Computed values

- PdNi2 (No. 71): r²SCAN volume magnetization μ0M 0.62 T, spin polarization of the density of states at the Fermi level -80 %
- TiCaKCl6 (No. 15): r²SCAN+U+rVV10 volume magnetization μ0M 0.046 T